DFT (PBE) gives a neutral tellurium vacancy (V_Te) (site 1 of 3) in Zn₄Cd₂S₃Te₃ [#8] (pure-element reservoirs, 36-atom supercell) a ΔE_f of 2.32 eV.
r2SCAN meta-GGA predicts that a neutral sulfur vacancy (V_S) (next to 3 Ta) in WTaS₂Se₂ [#156] (pure-element reservoirs, 24-atom supercell) (remark: doubtful: it includes the strain energy of another functional's geometry) has a ΔE_f of 3.05 eV.
DFT (PBEsol) predicts that a neutral oxygen vacancy (V_O) in Os₂CsO₆ [#141] (pure-element reservoirs, 36-atom supercell) has a ΔE_f of 3.16 eV.
PET-OMat-S (machine-learned potential) predicts that a neutral N interstitial in MoFeCo2P2 [P-62m] (36-atom cell, from the pure elements) has a ΔE_f of 2.29 eV.
DFT (PBEsol) predicts that a neutral carbon vacancy (V_C) in α-CTa₂ [#164] (C-rich environment, 27 atoms per supercell) has a ΔE_f of 3.40 eV.
DFT (PBE) predicts that a neutral nitrogen vacancy (V_N) (site 1 of 4) in Al₃N₂P [#156] (pure-element reservoirs, 36-atom supercell) has a ΔE_f of 5.19 eV.
MACE-MPA-0+D3(BJ) (machine-learned potential) predicts that the neutral hydrogen interstitial (Hᵢ) in Ga₄TeSeS₂ [#156] (pure-element reservoirs, 32-atom supercell) has a ΔE_f of 0.76 eV.
BLYP predicts that a neutral aluminum vacancy (V_Al) in Al₃Ga₂InP₆ [#157] (pure-element reservoirs, 36-atom supercell) (remark: doubtful: it includes the strain energy of another functional's geometry) has a ΔE_f of 4.87 eV.
DFT (PBE) predicts that a neutral titanium vacancy (V_Ti) in dibarium titanate [#139] (pure-element reservoirs, 35-atom supercell) has a ΔE_f of 13.33 eV.
DFT (PBE) gives a neutral phosphorus vacancy (V_P) (site 8 of 8) in AlGa₄In₃P₈ [#6] (pure-element reservoirs, 32-atom supercell) a ΔE_f of 2.66 eV.
r2SCAN meta-GGA gives a neutral titanium vacancy (V_Ti) (site 1 of 2) in Ti₃SrBa₂O₉ [#6] (pure-element reservoirs, 30-atom supercell) a ΔE_f of 15.79 eV.
DFT (PBEsol) gives a neutral Sn vacancy in rock-salt SnTe [Fm-3m] (32-atom cell, Sn-rich) (remark: doubtful) a ΔE_f of 1.06 eV.
PET-OMat-S (machine-learned potential) predicts that a neutral silicon self-interstitial (Siᵢ) in carborundum [#156] (Si-rich environment, 40 atoms per supercell) has a ΔE_f of 8.21 eV.
SevenNet-l3i5+D3(BJ) (machine-learned potential) predicts that a neutral selenium vacancy (V_Se) (next to 3 Ga) in GaYSe₃ [#156] (pure-element reservoirs, 35-atom supercell) has a ΔE_f of 2.82 eV.
PBE+D3(BJ) gives a neutral carbon vacancy (V_C) (site 1 of 6) in PbSi₅C₆ [#6] (pure-element reservoirs, 24-atom supercell) (remark: doubtful: it includes the strain energy of another functional's geometry) a ΔE_f of 1.67 eV.
PET-MAD-S 1.6 (machine-learned potential) gives a neutral nitrogen vacancy (V_N) (next to 3 Hf and 3 Ti) in TiHf₂N₃ [#164] (pure-element reservoirs, 24-atom supercell) a ΔE_f of 3.12 eV.